Relaxed structures from a DFT study of O on P's site at the P core of the Lomer edge dislocation in GaP (F-43m)

They can include metastable forms and reference structures, such as a clean host or a free molecule. Learned potentials proposed many of the starting structures, and made any amorphous part.

The defect in the dipole's cell (Ga280OP279, charge +1), relaxed in r2SCAN:
560
Lattice="19.1433 -19.3605 -1.9294 19.1434 19.3605 1.9258 0 0 15.4207" pbc="T T T"
Ga 19.172 -17.3 -0.003
P 17.367 -15.866 -0.003
P 21.184 -15.917 -0.003
Ga 19.656 -11.764 -0.002
Ga 23.489 -11.799 -0.003
Ga 15.911 -11.663 -0.002
Ga 12.142 -11.51 0
P 21.592 -10.377 -0.002
P 25.488 -10.448 -0.003
P 10.201 -10.263 -0.003
P 14.073 -10.263 -0.001
P 17.823 -10.326 -0.001
Ga 8.295 -6.417 -0.001
Ga 12.115 -6.418 -0.002
Ga 15.871 -6.306 -0.001
Ga 19.606 -6.185 0.013
Ga 23.447 -6.186 0.004
Ga 31.352 -6.151 -0.015
Ga 27.381 -6.124 0
P 10.205 -5.162 -0.001
P 6.46 -5.027 -0.001
P 13.951 -5.026 -0.002
P 17.655 -4.831 -0.001
P 21.486 -4.771 0.026
P 33.362 -4.778 -0.006
P 25.357 -4.746 0.005
P 29.383 -4.69 -0.032
Ga 8.992 -1.191 -0.001
Ga 11.412 -1.192 -0.002
Ga 5.325 -0.792 -0.001
Ga 15.077 -0.791 -0.002
Ga 1.475 -0.715 -0.001
Ga 18.931 -0.702 -0.001
Ga 22.822 -0.651 -0.001
Ga 35.884 -0.672 -0.005
Ga 26.785 -0.559 0.003
Ga 31.942 -0.579 -0.01
P 24.639 0.806 0.124
P 18.795 -18.647 1.926
Ga 17.585 -14.504 1.925
Ga 21.395 -14.55 1.925
P 23.403 -13.196 1.925
P 19.543 -13.134 1.925
P 15.839 -12.99 1.926
Ga 10.202 -8.971 1.927
Ga 14.066 -8.967 1.926
Ga 17.827 -8.984 1.927
Ga 21.597 -8.988 1.926
Ga 25.481 -9.02 1.925
P 8.271 -7.708 1.927
P 12.136 -7.71 1.926
P 15.945 -7.622 1.926
P 19.695 -7.571 1.928
P 23.531 -7.6 1.925
P 27.421 -7.561 1.923
Ga 10.206 -3.882 1.926
Ga 6.577 -3.719 1.927
Ga 13.834 -3.718 1.926
Ga 17.464 -3.476 1.926
Ga 25.224 -3.364 1.948
Ga 33.516 -3.387 1.923
Ga 29.471 -3.306 1.895
P 8.449 -2.43 1.926
P 11.961 -2.429 1.927
P 4.92 -2.129 1.927
P 15.491 -2.126 1.927
P 19.279 -2.045 1.931
P 27.263 -2.029 1.85
P 35.575 -2.035 1.924
P 31.59 -1.94 1.919
Ga 7.852 1.832 1.927
Ga 12.535 1.831 1.926
Ga 3.884 2.013 1.927
Ga 16.492 2.017 1.923
Ga 20.319 2.09 1.916
Ga 34.532 2.12 1.921
Ga 27.684 2.526 1.916
Ga 31.005 2.58 1.913
P 10.195 2.987 1.926
P 5.985 3.333 1.926
P 14.399 3.334 1.926
P 18.324 3.459 1.922
P 22.109 3.536 1.935
P 32.947 3.774 1.923
P 29.323 4.091 1.937
Ga 8.262 7.419 1.926
Ga 12.14 7.416 1.925
Ga 16.057 7.557 1.923
Ga 19.887 7.602 1.919
Ga 23.646 7.687 1.928
Ga 27.406 7.847 1.922
P 10.202 8.885 1.925
P 14.061 8.903 1.923
P 17.954 8.978 1.923
P 21.735 9.02 1.925
P 25.477 9.094 1.925
Ga 23.689 13.046 1.925
Ga 16.122 13.145 1.924
Ga 19.973 13.134 1.925
P 18.098 14.53 1.925
P 21.904 14.517 1.925
Ga 21.317 -3.376 1.963
P 23.193 -1.912 1.986
P 25.713 3.678 1.999
Ga 24.015 2.123 2.12
P 12.152 11.786 3.849
Ga 19.172 -17.3 3.854
P 17.367 -15.866 3.853
P 21.184 -15.917 3.853
Ga 19.656 -11.765 3.853
Ga 23.489 -11.801 3.853
Ga 15.911 -11.663 3.854
Ga 12.142 -11.511 3.853
P 25.489 -10.45 3.853
P 21.592 -10.379 3.853
P 10.201 -10.263 3.856
P 14.073 -10.263 3.853
P 17.823 -10.327 3.854
Ga 8.295 -6.417 3.855
Ga 12.115 -6.418 3.855
Ga 15.87 -6.307 3.854
Ga 19.598 -6.198 3.853
Ga 23.447 -6.2 3.853
Ga 31.358 -6.154 3.853
Ga 27.398 -6.136 3.853
P 10.206 -5.162 3.854
P 6.46 -5.027 3.855
P 13.951 -5.026 3.854
P 17.655 -4.832 3.853
P 21.481 -4.798 3.853
P 25.368 -4.77 3.853
P 33.367 -4.779 3.853
P 29.392 -4.686 3.853
Ga 8.991 -1.192 3.854
Ga 11.41 -1.194 3.855
Ga 27.489 -0.936 3.853
Ga 5.325 -0.792 3.855
Ga 15.068 -0.792 3.854
Ga 1.477 -0.715 3.855
Ga 18.9 -0.705 3.854
Ga 35.89 -0.673 3.852
Ga 31.961 -0.591 3.852
Ga 22.822 -0.414 3.853
P 7.423 0.515 3.855
P 12.972 0.517 3.854
P 3.521 0.667 3.855
P 16.863 0.676 3.853
P 20.683 0.767 3.853
P 34.06 0.783 3.852
O 23.971 1.172 3.853
P 28.286 1.25 3.852
P 30.525 1.293 3.852
Ga 10.196 4.453 3.854
Ga 6.145 4.716 3.854
Ga 14.244 4.717 3.854
Ga 18.131 4.821 3.853
Ga 21.918 4.899 3.853
Ga 25.663 5.099 3.853
Ga 33.046 5.096 3.852
Ga 29.345 5.359 3.852
P 8.24 5.974 3.854
P 12.154 5.974 3.854
P 16.129 6.166 3.853
P 19.974 6.25 3.853
P 23.713 6.357 3.853
P 27.417 6.57 3.853
P 31.277 6.562 3.852
Ga 10.212 10.323 3.853
Ga 14.082 10.327 3.852
Ga 17.961 10.362 3.853
Ga 21.735 10.361 3.853
Ga 25.49 10.389 3.853
P 16.031 11.745 3.853
P 23.611 11.731 3.853
P 19.87 11.766 3.853
Ga 18.289 15.903 3.853
Ga 22.099 15.874 3.853
P 20.281 17.295 3.853
Ga 24.015 2.123 5.585
Ga 21.317 -3.376 5.743
P 23.193 -1.912 5.72
P 25.712 3.678 5.706
P 18.793 -18.647 5.782
Ga 17.585 -14.504 5.781
Ga 21.395 -14.549 5.781
P 23.403 -13.196 5.781
P 19.543 -13.134 5.781
P 15.837 -12.99 5.781
Ga 10.203 -8.972 5.784
Ga 14.066 -8.968 5.781
Ga 17.827 -8.984 5.781
Ga 21.597 -8.988 5.78
Ga 25.481 -9.02 5.78
P 8.272 -7.709 5.782
P 12.136 -7.71 5.783
P 15.945 -7.623 5.781
P 19.695 -7.572 5.778
P 23.531 -7.6 5.78
P 27.421 -7.562 5.782
Ga 10.206 -3.883 5.783
Ga 6.577 -3.72 5.783
Ga 13.833 -3.72 5.784
Ga 17.463 -3.477 5.781
Ga 25.224 -3.364 5.757
Ga 33.516 -3.386 5.782
Ga 29.471 -3.306 5.81
P 8.449 -2.43 5.783
P 11.961 -2.429 5.783
P 4.92 -2.13 5.783
P 15.49 -2.127 5.781
P 19.279 -2.046 5.776
P 35.575 -2.035 5.78
P 31.59 -1.939 5.785
Ga 7.853 1.832 5.782
Ga 12.535 1.832 5.782
Ga 3.885 2.014 5.783
Ga 16.492 2.018 5.783
Ga 20.319 2.091 5.791
Ga 34.531 2.12 5.782
Ga 27.684 2.526 5.789
Ga 31.005 2.579 5.792
P 10.195 2.987 5.782
P 5.985 3.333 5.782
P 14.399 3.335 5.782
P 18.323 3.46 5.785
P 22.109 3.536 5.771
P 32.946 3.773 5.78
P 29.322 4.091 5.767
Ga 8.263 7.418 5.782
Ga 12.141 7.416 5.782
Ga 16.057 7.557 5.784
Ga 19.887 7.602 5.788
Ga 23.646 7.687 5.777
Ga 27.406 7.847 5.784
P 10.204 8.884 5.782
P 14.062 8.903 5.782
P 17.954 8.978 5.784
P 21.735 9.02 5.781
P 25.477 9.094 5.78
Ga 23.69 13.046 5.781
Ga 16.126 13.143 5.782
Ga 19.974 13.134 5.782
P 18.1 14.53 5.782
P 21.905 14.517 5.781
P 27.263 -2.03 5.855
P 24.639 0.806 7.582
Ga 19.174 -17.299 7.709
P 17.37 -15.865 7.709
P 21.185 -15.916 7.709
Ga 19.656 -11.764 7.708
Ga 23.489 -11.799 7.708
Ga 15.91 -11.663 7.709
Ga 12.139 -11.516 7.704
P 21.592 -10.377 7.708
P 25.488 -10.448 7.709
P 10.19 -10.281 7.701
P 14.07 -10.266 7.706
P 17.822 -10.326 7.708
Ga 8.295 -6.42 7.711
Ga 12.113 -6.422 7.713
Ga 15.87 -6.308 7.709
Ga 19.606 -6.185 7.694
Ga 23.446 -6.186 7.701
Ga 31.352 -6.151 7.72
Ga 27.381 -6.124 7.705
P 10.205 -5.164 7.71
P 6.46 -5.028 7.711
P 13.949 -5.029 7.711
P 17.654 -4.832 7.708
P 21.486 -4.771 7.68
P 33.362 -4.777 7.711
P 25.357 -4.747 7.7
P 29.383 -4.69 7.736
Ga 8.992 -1.19 7.709
Ga 11.412 -1.191 7.71
Ga 5.325 -0.791 7.71
Ga 15.077 -0.79 7.709
Ga 1.475 -0.715 7.711
Ga 18.931 -0.702 7.708
Ga 22.822 -0.651 7.707
Ga 35.884 -0.671 7.709
Ga 26.785 -0.558 7.703
Ga 31.942 -0.579 7.714
P 7.423 0.516 7.71
P 12.978 0.517 7.709
P 3.52 0.667 7.711
P 16.879 0.672 7.707
P 20.754 0.729 7.701
P 34.055 0.785 7.708
P 28.241 1.287 7.718
P 30.481 1.285 7.71
Ga 10.198 4.453 7.711
Ga 6.146 4.717 7.71
Ga 14.249 4.716 7.711
Ga 18.138 4.818 7.717
Ga 21.948 4.868 7.72
Ga 25.626 5.028 7.667
Ga 33.045 5.096 7.709
Ga 29.339 5.349 7.698
P 8.241 5.974 7.71
P 12.157 5.973 7.711
P 16.135 6.164 7.712
P 19.994 6.228 7.711
P 23.718 6.348 7.697
P 27.387 6.524 7.685
P 31.272 6.558 7.7
Ga 10.212 10.324 7.711
Ga 14.082 10.327 7.712
Ga 17.962 10.362 7.713
Ga 21.738 10.359 7.71
Ga 25.49 10.388 7.708
P 16.032 11.745 7.712
P 23.612 11.73 7.709
P 12.152 11.786 7.715
P 19.872 11.765 7.71
Ga 18.289 15.903 7.71
Ga 22.1 15.874 7.71
P 20.282 17.295 7.709
P 18.792 -18.647 9.636
Ga 17.587 -14.502 9.636
Ga 21.396 -14.548 9.636
P 23.404 -13.194 9.636
P 19.545 -13.131 9.637
P 15.841 -12.988 9.638
Ga 10.193 -8.992 9.637
Ga 14.062 -8.973 9.636
Ga 17.83 -8.979 9.631
Ga 21.596 -8.982 9.633
Ga 25.478 -9.015 9.634
Ga 29.349 -9.032 9.636
P 8.271 -7.715 9.637
P 12.127 -7.723 9.637
P 15.941 -7.625 9.636
P 19.696 -7.562 9.626
P 23.528 -7.592 9.631
P 27.414 -7.554 9.636
Ga 10.203 -3.882 9.637
Ga 6.576 -3.718 9.637
Ga 13.831 -3.718 9.637
Ga 17.457 -3.476 9.636
Ga 21.279 -3.431 9.631
Ga 25.214 -3.358 9.635
Ga 33.493 -3.377 9.636
Ga 29.367 -3.218 9.638
P 8.448 -2.429 9.637
P 11.959 -2.429 9.637
P 4.918 -2.129 9.638
P 15.487 -2.127 9.636
P 19.275 -2.053 9.634
P 23.14 -2.011 9.632
P 35.566 -2.034 9.635
P 27.144 -1.92 9.629
P 31.562 -1.929 9.637
Ga 7.854 1.832 9.638
Ga 12.545 1.832 9.637
Ga 3.885 2.014 9.638
Ga 16.515 2.015 9.637
Ga 20.373 2.065 9.635
Ga 24.166 2.117 9.587
Ga 34.535 2.122 9.636
Ga 27.701 2.572 9.644
Ga 31.007 2.573 9.639
P 10.2 2.987 9.637
P 5.987 3.333 9.638
P 14.414 3.332 9.637
P 18.361 3.443 9.636
P 22.184 3.49 9.629
P 25.754 3.756 9.626
P 32.948 3.771 9.636
P 29.352 4.114 9.634
Ga 8.263 7.419 9.638
Ga 12.142 7.416 9.639
Ga 16.061 7.555 9.64
Ga 19.897 7.589 9.641
Ga 23.653 7.676 9.63
Ga 27.396 7.818 9.62
P 10.204 8.884 9.639
P 14.064 8.902 9.64
P 17.962 8.971 9.64
P 21.741 9.012 9.633
P 25.48 9.086 9.632
Ga 23.69 13.045 9.638
Ga 16.122 13.146 9.639
Ga 19.974 13.133 9.638
P 18.099 14.529 9.638
P 21.906 14.516 9.637
Ga 19.174 -17.299 11.563
P 17.37 -15.865 11.563
P 21.185 -15.916 11.563
Ga 19.657 -11.76 11.564
Ga 23.488 -11.796 11.563
Ga 15.914 -11.658 11.564
Ga 12.14 -11.516 11.57
P 21.592 -10.371 11.563
P 25.486 -10.445 11.563
P 10.191 -10.281 11.572
P 14.071 -10.265 11.567
P 17.827 -10.318 11.564
Ga 8.293 -6.42 11.563
Ga 12.112 -6.423 11.56
Ga 15.867 -6.308 11.563
Ga 19.591 -6.204 11.563
Ga 23.443 -6.193 11.563
Ga 27.375 -6.116 11.563
Ga 31.331 -6.127 11.562
P 10.203 -5.164 11.563
P 6.459 -5.028 11.564
P 13.947 -5.029 11.562
P 17.651 -4.833 11.563
P 21.467 -4.805 11.563
P 25.351 -4.756 11.563
P 33.353 -4.773 11.562
P 29.353 -4.65 11.563
Ga 8.992 -1.19 11.565
Ga 11.412 -1.191 11.565
Ga 5.324 -0.791 11.565
Ga 15.078 -0.79 11.564
Ga 1.474 -0.715 11.565
Ga 18.932 -0.706 11.564
Ga 22.818 -0.654 11.563
Ga 35.881 -0.67 11.562
Ga 26.766 -0.57 11.563
Ga 31.934 -0.574 11.563
P 7.423 0.516 11.565
P 12.98 0.516 11.564
P 3.52 0.667 11.566
P 16.883 0.669 11.564
P 20.758 0.721 11.563
P 24.647 0.795 11.563
P 34.053 0.785 11.562
P 28.233 1.286 11.563
P 30.474 1.288 11.563
Ga 10.2 4.453 11.565
Ga 6.147 4.718 11.565
Ga 14.255 4.714 11.565
Ga 18.154 4.808 11.564
Ga 21.973 4.846 11.564
Ga 25.649 5.079 11.563
Ga 33.048 5.096 11.563
Ga 29.352 5.362 11.563
P 8.242 5.975 11.565
P 12.161 5.971 11.565
P 16.146 6.157 11.564
P 20.012 6.214 11.564
P 23.719 6.356 11.563
P 27.411 6.552 11.563
P 31.283 6.568 11.563
Ga 14.08 10.329 11.569
Ga 17.963 10.36 11.565
Ga 21.741 10.352 11.564
Ga 25.492 10.378 11.563
P 16.032 11.744 11.566
P 23.615 11.724 11.563
P 12.148 11.787 11.574
P 19.875 11.761 11.564
Ga 18.282 15.905 11.564
Ga 22.097 15.875 11.564
P 20.278 17.295 11.564
P 18.793 -18.647 13.491
Ga 17.585 -14.502 13.491
Ga 21.395 -14.548 13.49
P 23.403 -13.194 13.49
P 19.543 -13.132 13.49
P 15.839 -12.988 13.491
Ga 10.203 -8.971 13.49
Ga 14.066 -8.967 13.492
Ga 17.831 -8.978 13.496
Ga 21.597 -8.982 13.493
Ga 25.478 -9.015 13.492
Ga 29.348 -9.032 13.489
P 8.271 -7.709 13.492
P 12.136 -7.71 13.491
P 15.945 -7.622 13.492
P 19.698 -7.561 13.501
P 23.529 -7.592 13.495
P 27.414 -7.554 13.49
Ga 10.203 -3.883 13.491
Ga 6.576 -3.719 13.491
Ga 13.83 -3.72 13.49
Ga 17.457 -3.476 13.491
Ga 21.279 -3.431 13.495
Ga 25.214 -3.358 13.491
Ga 33.494 -3.377 13.489
Ga 29.368 -3.219 13.488
P 8.448 -2.429 13.491
P 11.959 -2.43 13.492
P 4.918 -2.13 13.492
P 15.486 -2.128 13.491
P 19.275 -2.053 13.493
P 23.14 -2.011 13.495
P 35.566 -2.034 13.489
P 27.144 -1.92 13.497
P 31.562 -1.93 13.488
Ga 7.854 1.832 13.492
Ga 12.545 1.832 13.492
Ga 3.885 2.014 13.493
Ga 16.515 2.015 13.491
Ga 20.373 2.065 13.492
Ga 24.166 2.117 13.54
Ga 34.535 2.122 13.488
Ga 27.701 2.572 13.482
Ga 31.007 2.573 13.487
P 10.2 2.987 13.492
P 5.987 3.333 13.492
P 14.414 3.331 13.492
P 18.361 3.443 13.491
P 22.184 3.49 13.499
P 25.754 3.756 13.501
P 32.948 3.771 13.49
P 29.352 4.114 13.492
Ga 8.261 7.421 13.492
Ga 12.14 7.416 13.491
Ga 16.062 7.554 13.489
Ga 19.897 7.589 13.487
Ga 23.653 7.676 13.496
Ga 27.396 7.818 13.506
P 10.201 8.886 13.492
P 14.065 8.898 13.491
P 17.962 8.97 13.489
P 21.741 9.012 13.493
P 25.48 9.086 13.495
Ga 23.689 13.045 13.489
Ga 16.116 13.149 13.491
Ga 19.972 13.134 13.49
P 18.095 14.53 13.491
P 21.904 14.516 13.49
P 7.423 0.515 15.42
P 12.978 0.516 15.42
P 3.52 0.666 15.42
P 16.879 0.671 15.42
P 20.754 0.729 15.426
P 34.055 0.784 15.416
P 28.241 1.287 15.407
P 30.481 1.285 15.416
Ga 10.198 4.453 15.419
Ga 6.145 4.717 15.42
Ga 14.249 4.716 15.417
Ga 18.138 4.817 15.412
Ga 21.948 4.868 15.408
Ga 33.046 5.097 15.415
Ga 29.339 5.349 15.428
P 8.24 5.975 15.419
P 12.156 5.972 15.418
P 16.136 6.162 15.417
P 19.994 6.228 15.416
P 23.718 6.348 15.43
P 27.388 6.524 15.441
P 31.272 6.558 15.425
Ga 14.08 10.328 15.414
Ga 17.961 10.362 15.415
Ga 21.737 10.359 15.417
Ga 25.489 10.388 15.418
P 16.03 11.745 15.416
P 23.612 11.73 15.417
P 12.148 11.787 15.41
P 19.871 11.765 15.418
Ga 18.282 15.905 15.418
Ga 22.097 15.874 15.418
P 20.278 17.294 15.418
Ga 25.627 5.029 15.46
